First-principles data

formula  symmetry  method  remark  ΔE_mix vs. I4/mmm CaAl₄ and I4/mmm CaGa₄ [meV atom⁻¹]
Ca₂Al₃Ga₅  C222  hybrid DFT (HSE06)  doubtful: it includes the strain energy of another functional's geometry  -48.38